* CuCo2F9 in C2, no. 5: HSE06 magnitude of the largest Co magnetic moment within atomic spheres 3.14 Bohr magnetons, magnitude of the largest Cu magnetic moment within atomic spheres 1.29 Bohr magnetons
* Cu3(SeO3)2I2 in C2/m, no. 12: HSE06 magnitude of the largest Cu magnetic moment within atomic spheres 0.71 Bohr magnetons
* Fr2Cu3NiF10 in P-1, no. 2: HSE06 magnitude of the largest Ni magnetic moment within atomic spheres 1.75 Bohr magnetons, magnitude of the largest Cu magnetic moment within atomic spheres 0.82 Bohr magnetons
* CrGeRuO6 in P42nm: HSE06 magnitude of the largest Cr magnetic moment within atomic spheres 2.35 Bohr magnetons, magnitude of the largest Ru magnetic moment within atomic spheres 1.57 Bohr magnetons, magnitude of the largest O magnetic moment within atomic spheres 0.15 Bohr magnetons
* RbTl2CuCl5 in I4/mcm, no. 140: HSE06 magnitude of the largest Cu magnetic moment within atomic spheres 0.41 Bohr magnetons
* Cr5(PO4)4 in P-1: HSE06 magnitude of the largest Cr magnetic moment within atomic spheres 3.12 Bohr magnetons
* Sc4NTe3 in Cmmm, no. 65: HSE06 magnitude of the largest Sc magnetic moment within atomic spheres 0.10 Bohr magnetons
* CuSeO4 (copper(II) selenate) in C2221, no. 20: HSE06 magnitude of the largest Cu magnetic moment within atomic spheres 0.78 Bohr magnetons [lab value: CuSeO4 (Pnma): ordered moment 0.9 μB (for Cu, 7.2 K)]